Within LC-ωPBE-D3(BJ)/SMD//B3LYP-D4, the wet-etch reaction in which aqueous HF cleaves the Si-O bond of Si(OH)3-OPO(OH)2 (a molecular model of phosphosilicate glass) (microsolvated by 3 extra waters, 1 mol/L etchant, associative route) (remark: this method missed its lab check) is found to have a Gibbs energy barrier at 25 °C (largest rise from the reactants or any minimum reached first) of 38.7 kJ/mol and a log10 of the Eyring rate per bond in s⁻¹ (25 °C, 1 mol/L of etchant) of 6.0.

the gas-phase dissociation Ag(dmae) → Ag + dmae (dmae: 2-dimethylaminoethoxo) was studied in r2SCAN-D4//ωB97X-D3(BJ) (remark: not checked against measurements), where its bond dissociation energy at 0 K equals 1.90 eV.

An added S atom (bonded to 1 H at 1.34 Å and 1 Si at 2.12 Å with an angle of 100°; 0.7 Å into the amorphous SiO2 from the interface) at a Si dangling bond (backed by three Si, a model of the Pb1 centre) with added SH (charge 0; 0.4 Å into the amorphous SiO2 from the interface) in a stack of Si(001) with an overlayer of SiO2 was studied in HSE06 ΔSCF (remark: atoms' shifts narrowly missed their lab check; one small model of the interface), where its core-level S 2p3/2 binding energy (from the valence band maximum of Si, calibrated to one measured line) equals 161.74 eV.

an As adatom on bare InAs(110) was studied in r2SCAN+rVV10 (remark: this method missed its lab check on barriers; a lower route may have been missed), where its hopping diffusion barrier in the second easiest direction equals 1.043 eV.

Within RPBE//rev-vdW-DF2, CH2CH adsorbed on the N/Ti-terminated TiN(100) surface (remark: the same calculation in rev-vdW-DF2 missed its lab check) is found to have a formation energy (against CH4(g) and H2(g)) of 3.13 eV.

a free pair of neutral niobium and silver atoms (lowest-energy electronic state found) was studied in scalar-relativistic r2SCAN, where its energy of the next electron configuration found above the lowest (0.3 Å apart) equals 0.36 eV, its energy of the next electron configuration found above the lowest (0.35 Å apart) equals 0.42 eV, its energy of the next electron configuration found above the lowest (0.4 Å apart) equals 0.41 eV, its energy of the next electron configuration found above the lowest (0.45 Å apart) equals 0.01 eV, its energy of the next electron configuration found above the lowest (0.5 Å apart) equals 0.15 eV and its energy of the next electron configuration found above the lowest (0.6 Å apart) equals 0.55 eV.

Within HSE06 on r2SCAN geometries, an O atom (bonded to 2 In and 1 Zn; 3.25 Å from the defect) at interstitial H (charge -1; as a hydroxyl; nearest metals Ga at 2.4 Å, Zn at 2.7 Å, In at 2.7 Å, In at 2.9 Å and Ga at 2.9 Å) in low-density a-InGaZnO4 (ρ = 4.75 g/cm³) (remark: such values missed their lab check; a learned potential made the glass; it may ionize in a larger cell; metals trap two of the electrons, and in HSE06 such forms are almost never as stable as charge +1) is found to have a quadrupole coupling C_Q of ¹⁷O of 5.29 MHz.

Within ωB97M-V/SMD//B3LYP-D4 with no outer waters, the neutral complex [VCl5(H2O)] in water (six-coordinate octahedral, total spin 0) is found to have an intrinsic atomic orbital charge on V of 1.06 e, a mean intrinsic atomic orbital charge per Cl ligand of -0.25 e, an intrinsic atomic orbital charge on the water ligand of 0.17 e and an intrinsic atomic orbital charge on the most positive H of 0.439 e.

Within RPBE//rev-vdW-DF2, the reaction cyclo[C(CH2CH3)(SiCl3)CHCHCHCH]* → cyclo[C(CH2CH3)(SiCl2)CHCHCHCH]* + Cl* on Ru/Si-terminated CsCl-type RuSi(110) (remark: the reactant is unbound in this method, so this means little) is found to have an activation barrier from the adsorbed reactant of 1.11 eV.

Within ωB97M-V/C-PCM//B3LYP-D4 with no outer waters, the aqueous ligand substitution [NiCl2(H2O)4] + Cl⁻ → [NiCl3(H2O)3]⁻ + H2O (remark: the same calculation in ωB97M-V/SMD missed its lab check) is found to have a log10 of the binding constant at 25 °C of 1.7.

Within r2SCAN, Co incorporated on the Mo sublattice (Co_Mo) in MoC (molybdenum monocarbide) in #187 (remark: not checked against measurements) is found to have a solution energy (against bulk Co and bulk Mo) of 2.75 eV.

polar orthorhombic (space group No. 29) ZrO2 co-substituted with Al (6.25% of cation sites) and Ce (3.12% of cation sites) plus compensating O-site vacancies (1.56% of O sites) (zero pressure, one Zr29Al2CeO63 SQS) was studied in LDA (remark: not checked against measurements), where its lattice constant a equals 5.201 Å, its lattice constant b equals 5.013 Å and its lattice constant c equals 5.021 Å.

wurtzite GaN with Sc on 45.8% of the cation sites (stress-free, one quasi-random Ga26Sc22N48 cell, uniform polarization reversal through the layered hexagonal structure) was studied in PBEsol (remark: the same calculation in r2SCAN+rVV10 missed its lab check; real films switch at far lower fields), where its intrinsic coercive field from the path's steepest slope (forward) equals 9.5 MV/cm and its intrinsic coercive field from the path's steepest slope (backward) equals 9.6 MV/cm.

polar orthorhombic (Pca21) Hf0.5Zr0.5O2 with Al on 12.5% of the cation sites and Ta on 12.5% of the cation sites (stress-free, one quasi-random Hf12Zr12Al4Ta4O64 cell, single domain, axis 1 the long one and 3 along the polarization as counted from fluorite) was studied in r2SCAN+rVV10 (remark: functionals disagree widely), where its clamped-ion piezoelectric constant e33 equals 0.53 C/m² and its internal-strain part of the piezoelectric constant e33 equals -2.61 C/m².

Within PBEsol, a single Mo adatom on Ru(1 ML, pseudomorphic)/Rh(111) (remark: the same calculation in r2SCAN+rVV10 missed its lab check on metal adatoms; the added element's arrangement is assumed) is found to have an adsorption energy from the free atom (negative if bound) of -6.499 eV.

Within a collision-limit estimate on PBE0-D3(BJ), the gas-phase reaction GaMe(OH)2 → Ga(OH)2 + Me (remark: not checked against measurements) is found to have a log10 of an upper bound on the high-pressure rate constant in s⁻¹ (200 °C) of -16.3, a log10 of an upper bound on the high-pressure rate constant in s⁻¹ (300 °C) of -10.3 and a log10 of an upper bound on the high-pressure rate constant in s⁻¹ (400 °C) of -6.2.

interstitial H near the interface of amorphous HfO2 on amorphous InGaZnO4 (5.6 Å into the amorphous HfO2 from interface 2, bonded to 1 O at charge +1, bonded to 2 Hf at charge -1, Fermi level at the VBM of amorphous InGaZnO4, against H2 molecules) was studied in HSE06 (remark: one site in one model; not checked against measurements), where its formation energy (charge +1) equals -3.27 eV and its formation energy (charge -1) equals 4.17 eV.

Within rev-vdW-DF2, a single zinc solute atom on a substitutional site 3.0 Å below the (100) surface of molybdenum (remark: this method missed its lab check on pure metals) is found to have a substitution energy (Zn taken from solid Zn, Mo returned to solid Mo) of 0.45 eV and a segregation energy (from the like site 4.6 Å deep, negative if this site is favored) of -0.42 eV.

Within r2SCAN, an O atom (neighbours Ga at 1.95 Å (which has 4 O), Zn at 2.01 Å (4 O), Zn at 2.11 Å (4 O), In at 2.21 Å (6 O); 2.56 Å from the defect) at interstitial H (charge 0; as H on metal; nearest metals Zn at 1.6 Å, Ga at 2.5 Å, Zn at 2.8 Å, Ga at 3.0 Å and In at 3.2 Å) in amorphous In-Ga-Zn oxide (In:Ga:Zn = 1:3:2) (remark: a learned potential made the glass; the structure isn't a minimum in HSE06; this form is never the stable one in HSE06) is found to have an isotropic ¹⁷O hyperfine coupling of -56.0 MHz, a principal ¹⁷O hyperfine value (smallest in size) of -31.0 MHz, a principal ¹⁷O hyperfine value (middle in size) of -32.0 MHz and a principal ¹⁷O hyperfine value (largest in size) of -104 MHz.

P incorporated on the Si sublattice (P_Si) in beta-trisilicon tetranitride (charge 0, spin 1/2, about C1 symmetry, nucleus: Si with 4 N at 1.72 to 1.74 Å, 3.13 Å from the atom with the most spin) was studied in PBEsol on HSE06 geometries (remark: this charge is never the stable one), where its net spin on the atom (in its Voronoi cell) equals 0.031 electrons.

O on C's site next to interstitial O in 4H-SiC in P63mc (4H polytype, charge +2, on the C site with 4 Si at 1.88 to 1.90 Å, atom: O with 1 C at 1.46 Å and 1 Si at 1.60 Å, part of the defect) was studied in HSE06 ΔSCF on r2SCAN geometries (remark: such values missed their lab check), where its core-level O 1s binding-energy shift (relative to O on C's site at charge +2) equals -0.83 eV.

Within r2SCAN, InGaZnO4 (R3m) with Zr on 4% of the Ga sites (4.9×10²⁰ cm⁻³) (crystal with Ga and Zn in separate layers, periodic array of neutral dopants, at the undoped r2SCAN lattice, no spin-orbit coupling) (remark: not checked against measurements) is found to have a mean energy of the Zr d level in the conduction band (above the valence band edge) of 4.80 eV, a bottom of the Zr d level in the conduction band (above the valence band edge) of 4.63 eV, a top of the Zr d level in the conduction band (above the valence band edge) of 5.04 eV, a filling of the Zr d level in the conduction band of 0.0 % and a share on Zr of the Zr d level in the conduction band of 49 %.

Within r2SCAN ΔSCF, the Si-C pair (Si_C–C_i) in C (carbon) in #227 (charge -2, atom: C with 3 C at 1.33 to 1.39 Å, part of the defect) (remark: such values missed their lab check) is found to have a core-level C 1s binding-energy shift (relative to the perfect crystal) of -7.29 eV, an initial-state part of the C 1s shift (relative to the perfect crystal) of -6.78 eV and a final-state (screening) part of the C 1s shift (relative to the perfect crystal) of -0.51 eV.

the reaction Ru(CO)2* → Ru(CO)* + CO* on Ru(10-15) was studied in RPBE//rev-vdW-DF2 (remark: this method puts whole depositions too far uphill), where its reaction energy (each species adsorbed separately) equals 0.05 eV.